Computed values

Formula & System & Functional & Remark & Result \\
\hline
MoOF(a) → MoO(a) + F(a) on the Mo(321) facet & - & r2SCAN+rVV10//rev-vdW-DF2 & this method puts whole depositions too far uphill & reaction energy (each species adsorbed separately) -0.59 eV \\
amorphous SiO2 with 4.1 OH per nm² & reaction [C2H3O2]* + Mo(PhEt)2 → [C2H3O2]Mo(PhEt)* + PhEt (Mo(PhEt)2 = bis(ethylbenzene)molybdenum) at a full inhibitor layer of acetic acid (bound by AcOH + OH* → C2H3O2* + H2O; 3.4 per nm²), less one molecule per cell,, 1.45 nm² cell & HSE06-D3(BJ)//r2SCAN+rVV10 & not checked against measurements; one patch of a glass that a learned potential made; the separated products may be too high; the slab has a lower form & reaction energy (from the separated reactants to the separated products) 1.85 eV \\
the reaction CH2CH(CH)O* → CH2CHO* + CH* on Ir(111) & - & rev-vdW-DF2 & not checked against measurements & reaction energy (each species adsorbed separately) -1.12 eV \\
amorphous HfO₂ with 6.7 OH/nm² & reaction OH* + BuNH2 → C4H10N* + H2O (BuNH2 = butylamine), 1.19 nm² supercell & rev-vdW-DF2//r2SCAN+rVV10 & not checked against measurements; one patch of a glass that a learned potential made & reaction energy (from the separated reactants to the adsorbed products) -0.26 eV; reaction energy (from the separated reactants to the separated products) 0.57 eV; desorption energy of the gaseous product 0.83 eV \\
reaction MoH2Cp2* + H* → MoHCp2* + H2* on Si-terminated tetragonal MoSi2(112) & - & rev-vdW-DF2 & this method puts whole depositions too far uphill & reaction energy (each species adsorbed separately) 0.07 eV \\
the reaction CH* → C* + H* on Cu(111) & - & rev-vdW-DF2 & not checked against measurements & reaction energy (each species adsorbed separately) 1.25 eV \\
NiAl(110), Al/Ni-terminated: CCHCHC* → 2 CHC* & - & r2SCAN+rVV10//rev-vdW-DF2 & not checked against measurements & reaction energy (each species adsorbed separately) 0.14 eV \\
amorphous Si3N4 with 4.3 NH2 and 4.3 NH per nm² & reaction SiMe3(NHSiMe3) → hmds* + H* (by N-H scission, opening one of the surface's Si-N bonds; SiMe3(NHSiMe3) = hexamethyldisilazane), 1.16 nm² cell & rev-vdW-DF2//r2SCAN+rVV10 & not checked against measurements; its edge-sharing tetrahedra may be unusually reactive; one patch of a glass that a learned potential made; the slab has a lower form & reaction energy (from the separated reactants to the adsorbed products, with the surface annealed) 0.06 eV \\
otherwise uncovered silicon (001) surface with 2×1 periodicity & reaction SiCl2* → SiCl* + Cl* (decomposition of an adsorbed fragment; the group's Cl moves to a surface Si atom that is bonded to its site) bridging neighbouring atoms of two dimers in one row (Si and Si), 2.36 nm² surface cell & r2SCAN+rVV10 & not checked against measurements; a state with two lone dangling bonds may have a lower, spin-polarized form & reaction energy -0.25 eV \\
amorphous InGaZnO4 with 6.9 OH per nm² & reaction BuSH → SBu* + H* (by S-H scission; BuSH = butanethiol), 1.16 nm² cell & ωB97M-V//r2SCAN+rVV10 & not checked against measurements; one patch of a glass that a learned potential made; the slab has a lower form & reaction energy (from the separated reactants to the adsorbed products) -1.80 eV \\
reaction Al(C2H5)2(MeCp)* → Al(C2H5)(MeCp)* + C2H5* on Al/Sc-terminated Al3Sc(111) & - & RPBE//rev-vdW-DF2 & this method puts whole depositions too far uphill & reaction energy (each species adsorbed separately) -0.13 eV \\
bare ruthenium(0001) & reaction Hf(NEtMe)4 → C12H31HfN4* + H* (by C-H scission; Hf(NEtMe)4 = tetrakis(ethylmethylamido)hafnium) at a full inhibitor layer of ethanol (bound by EtOH → C2H5O* + ½ H2; 5.7 per nm²), 1.57 nm² supercell & rev-vdW-DF2//r2SCAN+rVV10 & not checked against measurements; a product has no bond to the surface, and might desorb; the inhibitors move aside, over an unknown barrier & reaction energy (from the separated reactants to the adsorbed products) 0.90 eV \\
bare tungsten(110) & reaction MoO2Cl2 → MoO2Cl* + Cl* at a full inhibitor layer of acetic acid (bound by AcOH → C2H3O2* + ½ H2; 7.4 per nm²), less one molecule per cell,, 1.48 nm² supercell & rev-vdW-DF2//r2SCAN+rVV10 & not checked against measurements; a product has no bond to the surface, and might desorb; the inhibitors move aside, over an unknown barrier & reaction energy (from the separated reactants to the adsorbed products) 0.49 eV \\
amorphous Al₂O₃ with 7.2 OH/nm² & reaction OH* + AcOH → OAc* + H2O (AcOH = acetic acid), 1.11 nm² supercell & rev-vdW-DF2//r2SCAN+rVV10 & not checked against measurements; one patch of a glass that a learned potential made; other bonds change too; the slab has a lower form & reaction energy (from the separated reactants to the separated products) -0.54 eV; desorption energy of the gaseous product 0.35 eV \\
Al(CH₂CHCH₂)I₂(ads) → AlI₂(ads) + CH₂CHCH₂(ads) on mixed-terminated (Al/Rh) RhAl(110) & - & optB88-vdW//rev-vdW-DF2 & this method puts whole depositions too far uphill; a pose with a barely broken bond is lower & reaction energy (each species adsorbed separately) 0.24 eV \\
the reaction CCCCC* → CCCC* + C* on Si-terminated tetragonal WSi2(112) & - & rev-vdW-DF2 & not checked against measurements; the surface itself rearranges & reaction energy (each species adsorbed separately) 0.86 eV \\
otherwise H-covered germanium(001)-2×1, strained by −1.5% in-plane & reaction Cl* + H* → HCl(g) (recombinative desorption; both atoms leave one Ge atom) with both atoms from the first of two neighbouring top atoms that aren't dimerised (GeH-Cl and GeH-H), 2.48 nm² surface cell & rev-vdW-DF2//r2SCAN+rVV10 & not checked against measurements & reaction energy (to the separated products) 1.15 eV; reaction energy (to the adsorbed products, before desorption) 0.97 eV; desorption energy of the gaseous product 0.18 eV \\
CH₃CHCH₃* -> CH₃CCH₃* + H* on γ-TiAl(110) with Al termination & - & RPBE//rev-vdW-DF2 & not checked against measurements & reaction energy (each species adsorbed separately) 0.41 eV \\
elementary step *SiI₃OC(CH₃)(CHC(CH₃)(O)) → *acac + *SiI₃ over RuSi(110) (CsCl-type, Ru/Si-terminated) & acac: acetylacetonate & rev-vdW-DF2 & not checked against measurements; a lower, chelated state may have been missed & reaction energy (each species adsorbed separately) -1.11 eV \\
F atom transfer from adsorbed SiF₃N(CH₃)₂ to the Si-terminated NbSi₂(101̄2) surface, leaving SiF₂N(CH₃)₂* & - & rev-vdW-DF2 & not checked against measurements & reaction energy (each species adsorbed separately) -0.82 eV \\
amorphous WO₃ with 4.1 × 10¹⁴ OH/cm² (model of W native oxide) & reaction [C2H3O2]* + Hf(NMe2)4 → NMe2* + [C2H3O2]Hf(NMe2)3 (Hf(NMe2)4 = tetrakis(dimethylamido)hafnium) at a full inhibitor layer of acetic acid (bound by AcOH + OH* → C2H3O2* + H2O; 3.4 per nm²), less one molecule per cell,, 1.46 nm² supercell & HSE06-D3(BJ)//r2SCAN+rVV10 & not checked against measurements; its electronic state is in doubt; may be too low, as electrons probably enter the slab's coarsely sampled conduction band; one patch of a glass that a learned potential made & reaction energy (from the separated reactants to the adsorbed products) -1.53 eV; reaction energy (from the separated reactants to the separated products) -1.13 eV \\
the reaction AlCpI* → AlI* + (Cp)* on Al-terminated Al3Ta(110) & - & r2SCAN+rVV10//rev-vdW-DF2 & this method puts whole depositions too far uphill; the surface itself rearranges & reaction energy (each species adsorbed separately) 0.54 eV \\
surface reaction cyclo[CH₂CH₂CH₂CH₂CH](ads) → cyclo[CH₂CH₂CH₂CHCH](ads) + H(ads) on PtSi(011) (Si termination, b < a < c setting) & - & r2SCAN+rVV10//rev-vdW-DF2 & not checked against measurements & reaction energy (each species adsorbed separately) -0.43 eV \\
elementary step CH₂C(C)O* + * → CH₂CO* + C* on Rh(111) & - & rev-vdW-DF2 & not checked against measurements & reaction energy (each species adsorbed separately) -0.29 eV \\